Calculated properties

Formula	Symmetry	System	Theory	Remark	Result
orthorhombic BF$_4$Li	Cmcm	-	DD-RSH-CAM	-	theoretical DD-RSH-CAM direct–fundamental gap difference E$_g$,dir − E$_g$ 0.04 eV
monoclinic Cl$_4$V	P2/m	-	r2SCAN+U+rVV10	the magnetic order is undecided	highest magnetic moment on any atom 1.02 μB; net magnetization 0.10 T; energy of the lowest non-ferromagnetic order relative to the ferromagnetic state 0.0 meV per magnetic atom
orthorhombic F$_2$LiO$_2$P	Cmcm	-	r2SCAN+rVV10	-	volume 11.1 Å³/atom
Li2Mn2Hg13O3	C2/m	-	r2SCAN	-	volume 20.3 Å³/atom
cubic K$_3$NeSb	Pm$\bar{3}$m	-	r2SCAN	-	volume 33.7 Å³/atom
CuAlCl4	I-4	wavelength: 1550	crystal optics for second-harmonic generation (r2SCAN+rVV10's bands, shifted to HSE06's gap)	-	refractive-index anisotropy at 1550 nm 0.033; shortest wavelength generated by phase-matched frequency doubling 420 nm
GdZn2	Imma	-	PBE	-	shear modulus of elasticity 27.3 GPa; Young's modulus of elasticity 71 GPa
AcPtGe	P-6m2	-	r2SCAN	-	volume 24.8 Å³/atom
orthorhombic Ba$_2$CoSb$_2$	Ibam	-	r2SCAN+rVV10	-	volume 34.5 Å³/atom
monoclinic Ag$_3$Na$_2$O$_4$	C2/m	-	r2SCAN	-	highest magnetic moment on any atom 0.19 μB; net magnetization 0.00 T; magnitude of the spin polarisation P at the Fermi energy 0.0 %; energy of the lowest non-ferromagnetic order relative to the ferromagnetic state -2.6 meV per magnetic atom
hexagonal Os$_3$Re	P6$_3$/mmc	-	PBE	-	volume 14.4 Å³/atom
orthorhombic Ag$_3$BrI$_2$	Pmmm	-	HSE06	-	theoretical minimum direct band gap 2.07 eV